Computed values

third transition state in the aqueous cleavage of the Ge-Ge bond of Ge(OH)F2-GeH3 (a cluster model of germanium) by HF2⁻, 3 further explicit waters, etchant at 1 mol/L, associative path; at this point: Ge-Ge breaks and H transfer / B3LYP-D4/C-PCM / Ge–Ge distance to the leaving group 3.937 Å / magnitude of the unstable-mode frequency 58 cm^-1
first intermediate in the aqueous cleavage of the Ge-Ge bond of Ge(GeH3)(OH)2-GeH3 (a cluster model of germanium) by HF2⁻, 1 further explicit water, etchant at 1 mol/L, associative path; at this point: adduct / B3LYP-D4/C-PCM / Ge–Ge distance to the leaving group 2.441 Å / d(Ge–F) of the new bond 2.067 Å / angle between the newly formed bond and the leaving-group bond 87 deg